Calculated properties

1. orthorhombic ordered Sn0.5Ge0.5N (010) (Ima2), 11.5 Å slab: r2SCAN surface formation energy 1.19 J m⁻²
2. orthorhombic Cu2NiSn (100) (Pmmn), 8.6 Å slab: PW91 (remark: doubtful: it includes the strain energy of another functional's geometry) surface formation energy 1.12 J m⁻²
3. tetragonal ordered Mg0.5Zn0.5O (001) (I41/amd), 8.6 Å slab: rigid-ion Morse (force field) surface formation energy 1.06 J m⁻²
4. monoclinic Fe3Ni2 (100) (C2/m), 11.6 Å slab: PET-OMat-S (machine-learned potential) surface formation energy 2.17 J m⁻²
5. orthorhombic ordered W0.25Mo0.75 (010) (Immm), 6.7 Å slab: EAM (force field) surface formation energy 2.28 J m⁻²
6. B3 aluminium antimonide (110), 10.9 Å slab: PBE (remark: doubtful: it includes the strain energy of another functional's geometry) surface formation energy 0.59 J m⁻²
7. ilmenite-type magnesium metasilicate (0001), 13.7 Å slab: PBE surface formation energy 0.99 J m⁻²
8. rutile vanadium(IV) oxide (001), 4.2 Å slab: LDA (remark: doubtful: it includes the strain energy of another functional's geometry) surface formation energy 2.00 J m⁻²
9. tetragonal ordered Ti0.5Zr0.5N (110) (P4/mmm), 8.8 Å slab: r2SCAN surface formation energy 1.45 J m⁻²
10. wurtzite CdSe (P63mc), (11-20) surface, 8.6 Å film: PBEsol surface formation energy 0.30 J m⁻²
11. hexagonal ZrN (zirconium(III) nitride) (P63/mmc), (10-10) surface plane, 8.2 Å slab: PBEsol surface formation energy 1.75 J m⁻²
12. orthorhombic Y2Sc2AlPN4 (010) (Imm2), 4.5 Å slab: SCAN (remark: doubtful: it includes the strain energy of another functional's geometry) surface formation energy 1.10 J m⁻²
13. PdNiSi4 (R-3m), (11-20) surface, 5.9 Å film: PBEsol surface formation energy 1.28 J m⁻²
14. Cu3AlIn2O6 (C2/m), (010) surface, 14.2 Å film: PBEsol surface formation energy 1.09 J m⁻²
15. trigonal Li3Al2GaO6 (10-10) (P31m), 13.9 Å slab: MACE-MPA-0 (machine-learned potential) surface formation energy 0.98 J m⁻²
16. Ta (Im-3m), (001) surface, 8.2 Å film: PET-OMat-S (machine-learned potential) surface formation energy 2.50 J m⁻²; vs expt.: Ta (bcc, Im-3m): mean surface energy 2.9 J/m² (best value, extrapolated to 0 K)